Computed values

HSE predicts that interstitial K in MgZnSe2 (space group P-4m2) (an ordered alloy) has a distance between K and its nearest neighbor Mg in the +1 charge state of 2.80 Å and a distance between K and its nearest neighbor Se in the 0 charge state of 2.89 Å. HSE06-D3(BJ)//r2SCAN+rVV10 gives the etch step *GaCl2 + HCl(g) → *GaCl2-Cl + H (on 1 N), where Cl is shared with Ga and Ga (HCl splitting its H-Cl bond) on Cl-covered GaN(0001) having three Cl atoms for each four uppermost Ga (1.05 nm² supercell) (remark: not checked against measurements; a higher saddle may lie on the way; a lower path may exist; the polar slab has an unscreened field; the saddle covers only a later part of the step) a reaction barrier with respect to the adsorbed reactant of 2.05 eV, a transition state energy with respect to the separated reactants of 1.84 eV and a largest cumulative energy rise between any state and a later one on the reaction pathway of 2.05 eV. B3LYP-D4/C-PCM gives the second transition state in the aqueous cleavage of the Si-O bond of SiF3-OTi(OH)3 (a cluster model of a silicate of Ti) by HF2⁻ (3 further explicit waters, etchant at 1 mol/L, associative path; at this point: Si-F forms) a length of the Si–O bond to the leaving group of 1.683 Å, an unsigned wavenumber of the imaginary mode of 98 1/cm, an internuclear distance of the nascent Si–F bond of 2.799 Å and a ∠(forming bond, bond to LG) of 77 degrees. HSE gives a V_Ga + 3H complex near the amorphous SiO2/amorphous InGaZnO4 interface (2.6 Å into the a-InGaZnO4 from interface 1) (remark: one site in one model) a spin-only total magnetic moment of the supercell, charge state +2 of 0.00 μB. optB88-vdW on rev-vdW-DF2 geometries predicts that an ordered monolayer of the phosphonic acid C12H27O3P (R-PO(OH)2 → RPO3H* + ½ H2, R = dodecyl) on bare WC(0001), ending in W (remark: this kind of calculation missed its lab check) has a SAM packing density with the lowest energy per adsorbate (3.42 vs 3.9 vs 4.55) of 4.55 molecules/nm². PBEsol on HSE06 geometries gives a C vacancy defect paired with substitutional vanadium on the Si site in 4H-SiC (4H polytype, charge +2, spin 1/2, on the hexagonal site of C and the quasi-cubic site of Si, about Cs symmetry, nucleus: Si with 4 C at 1.87 to 1.89 Å, 3.11 Å from the atom with the most spin, mean of 2 alike) a N↑ − N↓ in the atom's Voronoi cell of 0.007 electrons. harmonic transition-state theory on rev-vdW-DF2 gives the reaction Co(iPr-dad)2* → Co(CH3CH(CH3)NCHCNCH(CH3)CH3)(iPr-dad)* + H* on Co/Si-terminated CoSi(100) precovered with 14.1 Si per nm² (1.56 nm² cell, iPr-dad: 1,4-diisopropyl-1,4-diazabutadiene) (remark: this method missed its lab check on clean surfaces' barriers; the surface itself rearranges; may be too fast, as any rise to the separated fragments isn't counted) a log10 of the forward rate coefficient in s⁻¹ at 200 °C of 3.8, a log10 of the forward rate coefficient in s⁻¹ at 300 °C of 5.5, a log10 of the forward rate coefficient in s⁻¹ at 400 °C of 6.7 and a log10 of the reactive uptake coefficient per gas-surface collision at T = 300 °C of -1.0. GGA-PBEsol gives the band of the O-H stretch of hydrogen-bonded OH bonded to Si (the lower in wavenumber of 2 such; one mode per cell) at the reacting site after the step Ru(chd)(CO)3 → Ru(chd)(CO)2* + CO (chd = 1,3-cyclohexadiene) on α-cristobalite SiO2(101) with 4.9 single silanols per nm² (1.6 nm² cell) (remark: such values missed their lab check in r2SCAN+rVV10; the product may have lower forms) a ν̃_harm of 3479 1/cm. LAK on r2SCAN geometries gives an O atom (bonded to 2 In and 2 Ga; 3.31 Å from the defect) at an O vacancy (charge 0; the missing O was bonded to 1 In and 2 Ga; nearest metals In at 1.5 Å, Ga at 1.9 Å, In at 3.2 Å, Ga at 3.2 Å and Ga at 3.4 Å) in non-crystalline In-Ga oxide of metal composition In:Ga = 2:1 (remark: such values missed their lab check; a learned potential made the glass; includes a lasting rearrangement of the glass) a NQCC C_Q for ¹⁷O of -2.38 MHz. ωB97X-D3(BJ) gives the gas-phase reaction Ru(dmpd)2 + Si(NH2)4 → Ru(dmpd)(NH2) + Si(NH2)3(CH(C(CH2)(CH3))2) (second reactant: a molecular model of an amino group; surface modeled: silicon nitride; dmpd: 2,4-dimethylpentadienyl) a Ru–N internuclear separation for the new bond in the first-listed product of 1.90 Å, a Mayer bond order of the new Ru-N bond in the first product of 0.91, a Hirshfeld charge q(Ru) in the first product of 0.39 e, a r_Si–C (new bond in product 2) of 1.90 Å, a MBO(Si–C) for the new bond in the second product of 0.94 and a charge on the silicon centre in the second product by Hirshfeld partitioning of 0.45 e. RPBE on r2SCAN+rVV10 geometries predicts that the short-circuited CoSi2/o-Hf0.5Zr0.5O2/CoSi2 heterostructure (polar Pca2_1 phase, Si-terminated electrodes, all layers (001)-oriented) (8 cation planes thick, ordered alloy, fluorite-type CoSi2 strained to fit the film, abrupt single-domain model, polarization counted from cubic fluorite, with 1/2 O removed for each outermost cation at its top interface, polarized away from the top interface) (remark: not checked against measurements; the electrode is strained by up to 5.1%) has an out-of-plane internal field E_int in the film (positive if parallel to the polarization) of -0.8 MV/cm. r2SCAN+rVV10 gives the band of the in-plane vibration of H bonded to three Rh (the higher in wavenumber of 2 such; 2 modes per cell) at the reacting site after the step H2 → H* + H* (H2 dissociates at a bond to H) on bare Rh(111) surface (1.0 nm² surface cell) (remark: such values missed their lab check in r2SCAN+rVV10; the product may have lower forms) a lower end of the band's harmonic frequency range of 820 1/cm and a highest harmonic normal-mode frequency within the band of 829 1/cm. r2SCAN+rVV10 gives the reaction N-SiH(NMe2)2* + NH3 + NH3 → N-SiH(NH2)(NMe2)* + HNMe2 + NH3 (co-reactant's ligand exchange; following N-H* + SiH(NMe2)3 → N-SiH(NMe2)2* + HNMe2; the grafted Si is bonded to one NH of the surface) on β-Si3N4(0001) terminated with 6.0 NH2 and 6.0 NH groups per nm² (cell area 1.50 nm²) a length of the newly formed Si–N bond in the product of 1.72 Å. CCSD(T) with measured sublimation enthalpies and rev-vdW-DF2's formation energy of the solid gives the reaction 5 Ti(CH3)2Cp2(g) + 13 SiH3N(CH3)2(g) → Ti5Si3(s) + 10 cyclo[CH(SiH3)CHCHCHCH](g) + 13 CH3NCH2(g) + 5 C2H4(g) + 16 H2(g) a ΔHr at 298 K of 25.03 eV. rev-vdW-DF2 predicts that an ordered monolayer of the carboxylic acid C5H10O2 (R-COOH → RCOO* + ½ H2, R = butyl) on pristine Al(111) (molecular coverage 4.15 nm⁻², 2 per periodic cell) (remark: not checked against measurements) has a substrate work function before coating of 4.23 eV. r²SCAN gives ZnO (space group P6_3mc) (wurtzite-type, uniaxial deformation normal to (0001) without Poisson relaxation) a strain energy at 1.2% tensile strain of 1.3 meV/atom, a strain energy at 3% tensile strain of 7.5 meV/atom, a strain energy at 6% tensile strain of 29.3 meV/atom, a strain energy at 9% tensile strain of 64.7 meV/atom, a strain energy at 12% tensile strain of 111.3 meV/atom and a strain energy at 13.5% tensile strain of 137.3 meV/atom. transition-state theory on r2SCAN+rVV10 predicts that the reaction SiH3(g) + H* → SiH4(g) (abstraction by a radical) at a surface C atom on diamond(001)-(2×1):H (1.01 nm² supercell) (remark: this method missed its lab check on barriers) has a log₁₀ of the rate of crossing the barrier from the gas, per free site, in s⁻¹, at p = 1 Torr and T = 700 °C of 1.5, a log₁₀ of the rate of crossing the barrier from the gas, per free site, in s⁻¹, at p = 1 Torr and T = 900 °C of 2.1 and a log₁₀ of the rate of crossing the barrier from the gas, per free site, in s⁻¹, at p = 1 Torr and T = 1100 °C of 2.5. HSE06 on r2SCAN geometries predicts that an In atom (bonded to 6 O; to 5 O without the defect; 2.56 Å from the defect) at interstitial H (charge +1; as a hydroxyl; nearest metals In at 2.6 Å, Zn at 2.6 Å, In at 2.7 Å, In at 2.7 Å and In at 3.0 Å) in non-crystalline In-Zn oxide of metal composition In:Zn = 2:1 (remark: such values missed their lab check, which had only other elements; a learned potential made the glass; includes a lasting rearrangement of the glass) has a nuclear quadrupole interaction constant C_Q(¹¹⁵In) of 171 MHz. r2SCAN+rVV10 predicts that monoclinic (P21/c) Hf0.5Zr0.5O2 with Sc on 6.25% of the cation sites and Cl on 3.12% of the anion sites (stress-free, one quasi-random Hf15Zr15Sc2O62Cl2 cell) (remark: not checked against measurements) has an energy above the polar orthorhombic phase (Pca2_1) of -46.1 meV per formula unit. r2SCAN-D4//ωB97X-D3(BJ) predicts that gaseous Co(OAc)3 (name: tris(acetato)cobalt) (remark: not checked against measurements; not a one-electron transition, so may not be a spectrum's first strong band) has an anion VDE of 3.55 eV. r²SCAN gives a Ga atom (bonded to 4 O; 2.49 Å from the defect) at interstitial H (charge +1; as a hydroxyl; nearest metals Ga at 2.3 Å, Ga at 2.5 Å, Ga at 2.5 Å, Ga at 2.7 Å and Zn at 2.8 Å) in non-crystalline Ga-Zn oxide of metal composition Ga:Zn = 2:1 (remark: such values missed their lab check; a learned potential made the glass; includes a lasting rearrangement of the glass) a gallium-71 quadrupolar coupling C_Q of 6.5 MHz and an EFG asymmetry parameter η of 0.36. r²SCAN gives an O atom (bonded to 2 In and 1 Ga; 3.15 Å from the defect) at interstitial H (charge -1; as H on metal; nearest metals In at 1.8 Å, In at 2.0 Å, Ga at 2.7 Å, Ga at 2.9 Å and Ga at 3.0 Å) in non-crystalline In-Ga oxide of metal composition In:Ga = 1:2 (remark: not checked against measurements; a learned potential made the glass; usually not the lowest form at this charge; without the cell's charged background, about 0.2 eV higher per unit of positive charge; with the core hole its sign may differ) an initial-state O 1s core-level shift (CLS) from the mean O binding energy in the defect-free film of -0.75 eV and an O 1s binding energy shift without final-state effects, relative to the same atom in the absence of the defect of -0.14 eV. r²SCAN gives an O atom (bonded to 2 In and 1 Ga at 1.91 to 2.12 Å) in amorphous mixed oxide of indium, gallium and zinc in the atomic proportions 3:2:1 (no defects, quench #3) (remark: such values missed their lab check; a learned potential made the glass) a NQCC C_Q for ¹⁷O of 3.20 MHz and an EFG asymmetry parameter η of 0.65. r²SCAN gives vacancy-assisted Ni migration in W (space group Pm-3n) (W-site substitutional–vacancy pair, vacancy also on the W site) a Bader charge of Ni in the lowest-energy configuration of -0.60 e, a local magnetic moment on Ni in the most stable configuration of 0 μB, a defect relaxation volume in the ground state of -12.0 Å^3 and a closest Ni-W contact in the lowest-energy structure of 2.74 Å. harmonic transition-state theory on r2SCAN+rVV10//rev-vdW-DF2 predicts that CuI* → Cu* + I* on θ-CuAl2(001) (Al-terminated) with 21.9 Cu/nm² preadsorbed (supercell area of 1.46 nm²) (remark: the same calculation in rev-vdW-DF2 missed its lab check on clean surfaces' barriers; the layer has a lower arrangement that the search missed; the barrier may be far too high, as the path may not begin at the reactant's lowest pose; the surface itself rearranges; counts from the reactant's rearranged layer; the top may be too high, as its layer is in a higher form than the reactant's; the layer is metastable) has a log10 of the reactive uptake coefficient per gas-surface collision at T = 300 °C of 0.0. DD-RSH-CAM predicts that substitutional Er on the Al site (Er_Al) in Al2MgO4 spinel (space group Fd-3m) (remark: this charge state isn't settled) has a distance between Er and its nearest neighbor O in the +2 charge state of 2.08 Å, an off-centre displacement of the Er atom at charge +2 of 0.36 Å, a distance between Er and its nearest neighbor O in the +1 charge state of 2.08 Å, an off-centre displacement of the Er atom at charge +1 of 0.07 Å, a distance between Er and its nearest neighbor O in the 0 charge state of 2.17 Å and an off-centre displacement of the Er atom at charge 0 of 0.00 Å. r2SCAN+rVV10 gives a gain peak (mostly the C-H stretch of CH bonded to two C and Ir) in the infrared difference spectrum (after less before, reacting groups only, field normal to the surface, 20 cm-1 line width) of the step RuCp2 → Ru(C5H5)* + C5H5* on Ir(111), with a quarter layer of O in fcc hollows (2×2) (1.0 nm² cell) (remark: not checked against measurements; the product may have lower forms) an integrated absorption intensity A gained per cell, as for one IR line of equal height of 1.3 km/mol. binary-encounter-Bethe (BEB) theory on G0W0 levels//ωB97X-D3(BJ) predicts that gaseous HfCl(NH3) (name: amminechlorohafnium) (remark: not checked against measurements) has a σ_max (total electron-impact ionization) of 14.7 Å² and an E(σ_max) for electron-impact ionization of 54 eV. r²SCAN predicts that the fcc Cu Σ13 (320)[001] symmetric tilt grain boundary containing Ga (solute swapped for a Cu atom 2.7 Å from the plane of the boundary, one per 0.69 nm² of boundary area) (remark: this method missed its lab check) has an impurity segregation energy with respect to the substitutional position in bulk Cu (negative = attractive) of -0.02 eV. r²SCAN predicts that substitutional Ir on the Si site (Ir_Si) in NiSi (space group Pnma) has a Bader charge on Ir of -0.86 e, an Ir site moment, m(Ir) of 0 μB, a relaxation volume ΔV_rel of 2.6 Å^3, a minimum Ir-Ni distance of 2.45 Å and a minimum Ir-Si distance of 2.47 Å. scalar-relativistic LDA gives an isolated pair of neutral Hf and Hg atoms (lowest electronic state found, head-on collision, by centre-of-mass energy) (remark: not checked against measurements; lacks spin-orbit coupling, which matters here) a distance of closest approach r0 at E = 1 eV of 2.185 Å, a distance of closest approach r0 at E = 3 eV of 2.034 Å, a distance of closest approach r0 at E = 10 eV of 1.795 Å, a distance of closest approach r0 at E = 30 eV of 1.538 Å, a distance of closest approach r0 at E = 100 eV of 1.251 Å and a distance of closest approach r0 at E = 300 eV of 1.007 Å. r²SCAN gives B at an interstitial site (B_i) in NbSi2 (space group P6_222) (P_B2H6 = P_H2 = 1 bar, solid solution only, compounds not considered) (remark: not checked against measurements) a log10 of the boron solubility (atoms per host atom) at 100 °C of -7.0.